Calculated properties

rev-vdW-DF2 predicts that WBr5(ads) on Si-terminated t-WSi2(112) (I precoverage = 5.6 nm⁻²) (cell cross-section 1.24 nm^2) (remark: the surface itself rearranges; the layer has a lower arrangement that the search missed; may include a further rebuilding of the surface) has a longest W-Br bond length within the adsorbate of 2.48 Å.